DFT results

r2SCAN+rVV10 predicts that Ti3Ni4 (space group R-3) has a density of states within about 0.4 eV of the Fermi energy of 0.771 states/eV per atom. HSE06 gives Ga substituting for In in Zr4InN2 (space group Cmcm) (1 in 4) a density of states within about 0.4 eV of the Fermi energy of 0.304 states/eV per atom. r2SCAN+SOC gives Ga_Zn in Sr2Ag3Zn (space group Fmmm) (1-in-6 replacement) a density of states within about 0.4 eV of the Fermi energy of 0.514 states/eV per atom. r2SCAN gives TaIr2Cu (space group P4/mmm) a density of states within about 0.4 eV of the Fermi energy of 0.263 states/eV per atom. HSE06 predicts that Vac_Au[0] in V3Au2 (space group I4/mmm) (supercell of 25 atoms) has a density of states within about 0.4 eV of the Fermi energy of 0.572 states/eV per atom. vdW-DF-cx predicts that a neutral Nb vacancy in Ti2NbGe2 (space group P4/mbm) (40-atom cell) has a density of states within about 0.4 eV of the Fermi energy of 0.614 states/eV per atom. HSE06 predicts that Sr4In2Au6Sn7Ge (space group I-42m) has a density of states within about 0.4 eV of the Fermi energy of 0.235 states/eV per atom. HSE06 gives a neutral Al vacancy in ZrAuAl2 (space group P4/mmm) (32-atom cell) a density of states within about 0.4 eV of the Fermi energy of 0.365 states/eV per atom. r2SCAN-L gives ScTa5Nb3 (space group Imm2) a density of states within about 0.4 eV of the Fermi energy of 1.377 states/eV per atom. HSE12s gives Ca2Rh2In7Sn (space group P1) (near configuration) a density of states within about 0.4 eV of the Fermi energy of 0.209 states/eV per atom. rVV10 gives Pt3TiTeSe7 (space group Cm) a density of states within about 0.4 eV of the Fermi energy of 0.315 states/eV per atom. AM05 gives Cd_Pd (site 2 of 5) in MnPd14Ga (space group P4/mmm) (1-in-28 replacement) a density of states within about 0.4 eV of the Fermi energy of 1.092 states/eV per atom, a spin polarization around the Fermi energy of 0.28 % and a largest local spin magnetic moment μ_spin of 3.813 μB. rSCAN predicts that CaRu2BSn2 (space group P4/mmm) has a density of states within about 0.4 eV of the Fermi energy of 0.327 states/eV per atom. PBEsol gives filled skutterudite NdOs4P12 a density of states within about 0.4 eV of the Fermi energy of 0.689 states/eV per atom, a spin polarization around the Fermi energy of 37.93 % and a largest local spin magnetic moment μ_spin of 3.151 μB. PBEsol gives a neutral Pt-on-In antisite in ZrPtPdIn (space group F-43m) (32-atom cell) a density of states within about 0.4 eV of the Fermi energy of 0.573 states/eV per atom. MS-B86bl predicts that Al_Ga (12-fold site) in UPtGa5 (space group P4/mmm) (Al doping level: 20%) (remark: not the ground state) has a density of states within about 0.4 eV of the Fermi energy of 0.934 states/eV per atom, a spin polarization around the Fermi energy of 36.02 %, a net magnetic moment of the simulation cell (spin only) of 0.724 μB and a largest local spin magnetic moment μ_spin of 0.738 μB.